La₃Zn₂ (I4/mmm), (110) face, 7.9 Å thick film | r2SCAN | work function 2.97 eV
RhAsP (P2₁/c), (110) face, 8.0 Å thick film | rev-vdW-DF2 | work function 4.83 eV
BaCaSn, slab model of the (001) surface, ≈10 Å thick, Ba → Pd substitution at the outermost Ba sites | LDA | work function 3.61 eV
Mn₂Zn₅ (C2/c), (001) face, 10.2 Å thick film | r2SCAN (remark: not the ground state) | work function 3.88 eV